First-principles data

| Crystal | Symmetry | Case | Theory | Remark | Result |
|---|---|---|---|---|---|
| pre-reactive complex of WO2Cl2 and HCHO in their gas-phase addition to form W(HCOO)(OH)Cl2 | - | multiplicity: singlet | PW6B95-D3(BJ)//ωB97X-D3(BJ) | not checked against measurements; strong spin-orbit coupling is left out | enthalpy at 298 K with respect to the infinitely separated reactants -38.1 kJ mol⁻¹ |
| SiO2/4H-SiC structure (polar faces) after nitridation | - | model's 10 Si atoms bonded to three C and one N in the 4H-SiC in a stack | PBEsol on HSE06 geometries | atoms' shifts narrowly missed their lab check; one small model of the interface; the frozen core made Si's shifts 12% too large in test molecules | mean initial-state Si 2p binding-energy shift (relative to the mean line inside the 4H-SiC) 0.36 eV; lowest initial-state Si 2p binding-energy shift (relative to the mean line inside the 4H-SiC) 0.08 eV; highest initial-state Si 2p binding-energy shift (relative to the mean line inside the 4H-SiC) 0.78 eV |
| sulfur incorporated at one Al lattice site 4.0 Å beneath the Al3Ti(110) surface (Al-terminated) | - | - | r2SCAN+rVV10 on rescaled rev-vdW-DF2 geometries | the same calculation in rev-vdW-DF2 missed its lab check on pure metals | S_Al defect formation energy with chemical potentials from gas-phase H2S minus H2 for S and the elemental solid for Al -0.37 eV |
| gas-phase dipolar dissociation e⁻ + Co(CO)2(NO)(PH3) → Co(CO)(NO)(PH3)⁻ + CO⁺ + e⁻ | - | - | ωB97M-V//ωB97X-D3(BJ) | not checked against measurements; spin-contaminated | 0 K thermochemical threshold energy 14.48 eV |
| elemental silicon (Si) | Fd-3m | (111) cleavage through a layer of interstitial H, 1 H per 4 primitive in-plane unit cells (planar density 1.95 × 10¹⁴ cm⁻²), electrically neutral cell, cleaved between layers initially 2.36 Å apart, H on the relaxed fracture surface | r²SCAN | may be of another magnetic state | partial charge on hydrogen from Bader analysis -0.63 e; d_min(H-Si) 1.491 Å; vertical position of H with respect to the outermost host atom (positive outward) 1.49 Å; H magnetic moment 0.00 μ_B |
| amorphous Ga2O3 (a-Ga2O3) | - | O atom (bonded to 4 Ga at 1.86 to 2.13 Å), melt-quench model no. 1, without defects | LAK on r2SCAN geometries | such values missed their lab check; a learned potential made the glass | ¹⁷O NMR quadrupolar coupling parameter C_Q 2.89 MHz |
| amorphous InGaZnO4 with an amorphous Al2O3 overlayer | - | O vacancy with added Cl (charge +1; 5.2 Å into the amorphous Al2O3 from the interface; nearest its centre are Cl at 0.0 Å, Al at 2.3 Å and Al at 2.3 Å) in a stack | PBEsol on HSE06 geometries | atoms' shifts narrowly missed their lab check; one small model of the interface | defect-induced initial-state O 1s binding-energy shift averaged over 2 atoms 3.2 Å from the defect center (higher-valued of 2 site types at that distance) 0.41 eV; mean initial-state Al 2p core-level shift (CLS) in binding energy due to the defect for 2 atoms at 3.3 Å from its centre 0.43 eV |
| MoCl4* → MoCl3* + Cl* on Mo(110) precovered with 7.1 NH/nm² | - | surface cell area 1.12 nm² | rev-vdW-DF2 | this method missed its lab check on clean surfaces' barriers; the layer has a lower arrangement that the search missed; the barrier may be far too high, as the path may not begin at the reactant's lowest pose; the layer rearranges into a higher form than its reference, and a lower one may exist; the search may have missed a lower arrangement of the layer | transition-state energy referenced to the vapour-phase reactant -4.51 eV; transition-state energy relative to that on the clean surface, both referenced to the gas phase 1.06 eV |
| electron-impact ion-pair formation from gas-phase GeCl3Br giving GeCl3⁺ and Br⁻ | - | - | ωB97M-V//ωB97X-D3(BJ) | not checked against measurements | 0 K thermochemical threshold energy 8.35 eV |
| an extra Mo atom in amorphous TiN | - | relaxed from the largest voids, mean over sites | r²SCAN | not checked against measurements; a learned potential made the glass; the glass settled further at some sites | dissolution energy relative to bulk Mo 1.02 eV |
| polar orthorhombic (Pca21) Hf0.5Zr0.5O2 with Y on 12.5% of the cation sites and compensating vacancies on 3.12% of the O sites | - | (111) film, 0% biaxial strain, Hf14Zr14Y4O62 SQS cell, single domain, axis 1 = long axis, axis 3 ∥ P (fluorite reference) | PBEsol | not checked against measurements | C44 68 GPa; C55 57 GPa; C66 93 GPa |
| gaseous Zr(NH2)4 | - | name: tetraamidozirconium | ωB97M-V//ωB97X-D3(BJ) | not checked against measurements | ionization energy without geometry relaxation 8.99 eV; adiabatic ionization energy 8.14 eV |
| Cu | Fm-3m | solute Ru on the (111) surface, unreconstructed, with the B step (close-packed, with a triangular microfacet), on the vicinal (332) surface with terraces 11.7 Å wide, one Ru per 7.6 Å of step | PBEsol | not checked against measurements | step binding energy (most stable step site vs. most stable terrace site, positive if the step is favored) 0.31 eV; ΔE_step per unit step length (Ru, terrace → step) -41 meV/Å; log10 of the step-to-terrace site occupancy ratio (most stable site of each, dilute Boltzmann estimate at 25 °C) 5.2; log10 of the step-to-terrace site occupancy ratio (most stable site of each, dilute Boltzmann estimate at 200 °C) 3.3; log10 of the step-to-terrace site occupancy ratio (most stable site of each, dilute Boltzmann estimate at 400 °C) 2.3 |
| β-Si3N4 | P63/m | interstitial Pd | HSE06 | a lower state may be missing; this method missed its lab check on levels | ZPL of the conduction-band-to-defect transition (initial charge state +1) 4.02 eV; relaxation energy for electron capture in charge state +1 1.01 eV; ⟨ħω⟩ (e⁻ capture, initial q = +1) 65 meV; classical nonradiative multiphonon (NMP) barrier for electron capture in charge state +1 2.25 eV; luminescence band maximum for radiative capture of an electron by the defect with charge +1 3.01 eV; emission linewidth at room temperature for electron capture by the +1 charge state 0.66 eV |
| isolated neutral Li–Zr atom pair | - | lowest-energy state found, with respect to the isolated atoms | scalar-relativistic LDA | not checked against measurements | interaction energy at a separation of 0.35 Å 764.0 eV; interaction energy at a separation of 0.4 Å 550.9 eV; interaction energy at a separation of 0.45 Å 402.2 eV; interaction energy at a separation of 0.5 Å 298.4 eV; interaction energy at a separation of 0.6 Å 173.0 eV; interaction energy at a separation of 0.7 Å 106.8 eV |
| gas-phase reaction Lu(NEt2)3 → LuH(NEt2)2 + EtN=CHMe | - | - | r2SCAN-D4//PBE0-D3(BJ) | not checked against measurements; the saddle lies below the separated products | enthalpy of activation at 298 K (one step) 77.3 kJ mol⁻¹ |